With HSE06, we obtain for the Ti_Si-N_i complex in 4H-silicon carbide (space group #186) (in its lowest form at each charge) (remark: the spin is unsure; its two charges lie on unlike sites or axes; not checked against measurements) a transition level ε(1+/0) measured from the VBM of 0.56 eV, a d(ET − EV)/dp, +1/0 level of 6 meV/GPa and a shift per unit pressure of the (+1/0) trap depth measured from the conduction band edge, EC − ET of -4 meV/GPa.

Calculations on the sublimation Hf2(C6H15NSi)2(NMe2)4(s) → Hf2(C6H15NSi)2(NMe2)4(g) (C6H15NSi has SMILES CC(C)(C)[Si](C)(C)[N-2]) (molecular crystal, space group P21/c, 2 formula units per primitive cell) with r2SCAN-D4//rev-vdW-DF2 (remark: the same calculation in rev-vdW-DF2 missed its lab check on differences between like compounds) yield a Δ_subH at 298 K of 133.1 kJ mol⁻¹.

Calculations on a V_O–F complex near the Al2O3/GaN(0001) interface (1.1 Å into the amorphous Al2O3 from interface 2, the N face, (000-1), of GaN against Al2O3) with HISS (remark: one site in one model; the defect moves or rebonds away from this site; not checked against measurements) yield a binding energy with respect to free atomic fluorine for a mid-gap Fermi level in GaN (positive means favourable) of 6.96 eV and a binding energy relative to an isolated F atom with the Fermi level at the conduction band minimum of GaN (positive = bound) of 4.93 eV.

Calculations on a C atom (bonded to 2 H, O and C; C-O 1.40 Å, C-C 1.52 Å) of intact adsorbed Ti(OEt)4 on hydroxylated α-Al2O3(0001), with 15.3 bridging OH per nm² (coverage 0.73 per nm²) with r2SCAN ΔSCF on r2SCAN+rVV10 geometries (remark: not checked against measurements) yield a core-level C 1s binding-energy shift (relative to C bonded to 2 H, O and C in gaseous Ti(OEt)4) of -0.21 eV, an initial-state part of the C 1s shift (relative to C bonded to 2 H, O and C in gaseous Ti(OEt)4) of 0.49 eV and a final-state (screening) part of the C 1s shift (relative to C bonded to 2 H, O and C in gaseous Ti(OEt)4) of -0.70 eV.